Simulation summary

With r²SCAN+rVV10, we obtain for the tetragonal polymorph of HfO₂ (P42/nmc) (epitaxially strained to the (101) plane of the polar phase at -1% biaxial strain, in its own lowest-energy orientation) (remark: this method missed its lab check; functionals disagree widely) a mean static permittivity (at fixed strain) of 59.3, a static permittivity normal to the film (at fixed strain, with its fourfold axis at about 45° to the film's normal) of 55.6, a lowest principal static permittivity (at fixed strain) of 16.6, a middle principal static permittivity (at fixed strain) of 73.1 and a highest principal static permittivity (at fixed strain) of 88.1.
With r2SCAN, we obtain for interstitial V in VSi2 (space group P6222) (in an open site, not as a dumbbell, lowest such form found) a relaxation volume (162-site supercell) of 21.1 Å³ and a Bader charge of the interstitial V atom of 0.08 e.
Calculations on a chlorine-on-nitrogen substitution in Al3 N4 Y1 (space group No. 8) (chemically ordered alloy, 2a site, 4 Al neighbors, mean bond length 2.02 Å, elemental reservoirs) with HSE06 (remark: a lower state may be missing; not checked against measurements) yield a formation energy with Fermi level in mid gap of -0.80 eV, a most stable charge with Fermi level in mid gap of 2 e and a formation energy with Fermi level at valence band top (charge +2) of -4.54 eV.
Calculations on Ag on Zr's site in ZrO2 (space group Pca21) with HSE06 yield a highest stable charge of 1 e and a lowest stable charge of -3 e.
With r²SCAN + Boltzmann transport with a constant relaxation time, we obtain for Mo1 Sn2 (space group No. 180) (relaxed using the r2SCAN functional) (remark: this method missed its lab check on Hall coefficients for a constant mean free path; so anisotropic that a polycrystal's value can lie far from the mean) an ordinary weak-field Hall coefficient at 295 K (negative if electron-like) (field along a) of 15.5 ×10⁻¹⁰ m³/C, an ordinary weak-field Hall coefficient at 295 K (negative if electron-like) (field along c) of -8.31 ×10⁻¹⁰ m³/C and an ordinary weak-field Hall coefficient at 295 K (negative if electron-like) (averaged over directions) of 7.53 ×10⁻¹⁰ m³/C.
Calculations on the reaction Ni(CH2CHCH2)* → Ni(CH2CHCH)* + H* on Ni-terminated δ-Ni2Si(100) (axes b < a < c) with rev-vdW-DF2 (remark: this method puts whole depositions too far uphill) yield a reaction energy (each species adsorbed separately) of 0.53 eV.
With r2SCAN, we obtain for near-interfacial V_O defect with one H atom added, a-Al₂O₃ on a-InGaZn₄O₇ (1.0 Å deep in a-InGaZn₄O₇, measured from interface 1) (remark: one site in one model; a lower structure may be missing; the passivant doesn't stay bonded at the defect; includes a wider rearrangement of the stack; its depth differs with its charge; not checked against measurements) a passivation reaction energy (negative if exothermic) exchanging atoms with H2 molecules (Fermi level at mid-gap of amorphous InGaZn4O7) of -0.83 eV.
Calculations on O at an interstitial site in amorphous In-Ga-Zn oxide (In:Ga:Zn = 1:1:4 at. ratio) (at a site where it rests at charge 0 as a peroxide ion, with O bonded to Zn at 1.94 Å, Zn at 1.94 Å, In at 2.54 Å, and O bonded to In at 2.12 Å, Zn at 2.21 Å) with HISS (remark: a learned potential made the glass; not checked against measurements, and a related check on crystals missed; one site in one model) yield a transition level below conduction band (0/-2) of 1.38 eV and a transition level above valence band (0/-2) of 1.83 eV.
With RPBE on rescaled rev-vdW-DF2 geometries, we obtain for inward diffusion of H at the Al/Ir-terminated IrAl(110) surface (the most weakly bound atom of an adsorbed layer of 9.8 H atoms/nm² (5 per cell), with the others left on the surface, from its most stable site on the surface to that up to 2.15 Å deep) (remark: not checked against measurements; the saddle leads to a state with another adatom moved) an overall barrier (without zero-point energy) of 1.39 eV.
With HSE06 on r²SCAN+rVV10 geometries, we obtain for La-doped wurtzite GaN with La on 16.7% of cation sites (Ga₄₀La₈N₄₈ SQS (one configuration), (0001) film strained biaxially by -1%, homogeneous +P to -P or reverse switching through the layered hexagonal structure) (remark: not checked against measurements) a switching barrier of 458.4 meV per formula unit.
Calculations on gaseous CoH (name: cobalt monohydride) with binary-encounter-Bethe (BEB) theory on Hartree-Fock orbitals with an ωB97M-V threshold (remark: not checked against measurements; Hartree-Fock's electronic state may differ from DFT's) yield a total electron-impact ionization cross section at 10 eV of 0.354 Å², a total electron-impact ionization cross section at 12 eV of 0.785 Å², a total electron-impact ionization cross section at 15 eV of 1.47 Å², a total electron-impact ionization cross section at 20 eV of 2.37 Å², a total electron-impact ionization cross section at 30 eV of 3.43 Å² and a total electron-impact ionization cross section at 50 eV of 4.04 Å².
With r²SCAN-D4//ωB97X-D3(BJ), we obtain for the gas-phase dissociative electron attachment e⁻ + ZrMeF2 → ZrMeF⁻ + F (remark: not checked against measurements) a thermochemical threshold energy at 0 K of 6.18 eV.
Calculations on a hydrogen interstitial defect neighboring a hydrogen interstitial defect in N2 O1 Si2 (space group No. 36) (charge +1, spin 1/2, about C1 symmetry, nucleus: H with 1 H at 1.52 Å, part of the defect and with the most spin) with PBEsol on HSE06 geometries (remark: this charge is never the stable one) yield an isotropic ¹H hyperfine coupling a of 1233 MHz, an axial ¹H hyperfine coupling b (A∥ = a + 2b) of 4.08 MHz and a net spin on the atom (in its Voronoi cell) of 0.702 electrons.
Calculations on a fluorine-on-nitrogen substitution neighboring a fluorine-on-nitrogen substitution in Ga1 N1 (ground-state structure at each charge state q) with HSE06 (remark: the pair may not be bound; its two charges lie on unlike sites or axes; not checked against measurements) yield a transition level above the valence band top at a hydrostatic volume change of -1.5% (+4/+2) of 1.286 eV, a transition level above the valence band top at a hydrostatic volume change of +1.5% (+4/+2) of 1.374 eV, a transition level above the valence band top at -2% biaxial strain in the (001) plane (+4/+2) of 1.152 eV, a transition level above the valence band top at +2% biaxial strain in the (001) plane (+4/+2) of 1.344 eV, a transition level above the valence band top at -1% strain under uniaxial stress along [100] in the most favourable orientation (+4/+2) of 1.248 eV and a transition level above the valence band top at +1% strain under uniaxial stress along [100] in the most favourable orientation (+4/+2) of 1.286 eV.
With RPBE ΔSCF on r²SCAN+rVV10 geometries, we obtain for an F atom (in C2F3O2; bonded to C; one of 3 alike) of reacted CF3COOH (split into C2F3O2 (on Ir) and H (on O)) on Ir(111) with a quarter monolayer of O adsorbed at fcc hollows in a (2×2) pattern (coverage = 0.98/nm2) (remark: not checked against measurements; other products may be lower) a core-level F 1s binding-energy shift (relative to F bonded to C in gaseous CF3COOH, after adding the adsorbate-free surface's work function) of -1.35 eV.
With r²SCAN + Landauer transport, we obtain for the asymmetric 27.8° grain boundary (2 -8 7)/(-10 4 1) (Σ13) in CsCl-type RhAl (remark: this method missed its lab check on pure metals' clean boundaries; a lower structure may exist; a form of nearly equal energy has another resistance) a specific resistance of 3.56 fΩ m², a mean electron reflection probability (incident from the (2 -8 7) grain) of 59.3 %, a mean electron reflection probability (incident from the (-10 4 1) grain) of 62.0 % and a Landauer conductance per area of 0.1702 ×10¹⁵ S/m².